Q: What does DFT-r2SCAN give for AlCoH2Th (space group P6_3/mmc)?
A: The shear modulus is 44 GPa and the Young's modulus is 116 GPa.

Q: What does r2SCAN+U ΔSCF, scaled to measurement give for eringaite (Ca3O12Sc2Si3)?
A: The energy of Ce³⁺'s lowest 4f-5d absorption is 2.68 eV and the energy of Ce³⁺'s 5d-4f emission is 2.37 eV.

Task: estimate the DFT-r2SCAN result for PtRu3 (space group P-3m1).
Answer: density 14.81 g/cm³, energy above competing phases 34 meV/atom, cohesive energy 6.13 eV/atom and states at Fermi level 1.05 per eV per atom

Q: What does DFT-r2SCAN give for the (100) Mg2S2SeZn surface (space group Cmc2_1)?
A: The surface energy is 0.49 J/m2.

Q: What does DFT-r2SCAN give for CoTe4Ti2 (space group P2/c)?
A: The density is 6.64 g/cm³, the energy above competing phases is 83 meV/atom, the cohesive energy is 3.94 eV/atom and the states at Fermi level is 0.43 per eV per atom.

Q: What does DFT-r2SCAN give for Nb4S8Tb (space group P6_3/mmc) (remark: 4f levels left out)?
A: The calculated band gap is 0.00 eV.

Q: What does DFT-HSE06 give for Mg2Cd5Be3S10 (space group I-4)?
A: The volume is 20.9 Å³/atom.

Q: What does DFT-r2SCAN give for the (100) AcClO4W surface (space group P2_1/c)?
A: The ionization potential is 8.52 eV.